First-principles data

hexagonal ZnS, initial structure: wurtzite | Stillinger-Weber (force field) | relative energy E_rel vs. the P63mc (form 1) polymorph: 0.00 meV atom⁻¹
moissanite-6H (SiC), P63mc configuration 2 prior to optimization | DFT-PBE | relative energy E_rel vs. the P63mc (form 1) polymorph: -0.02 meV atom⁻¹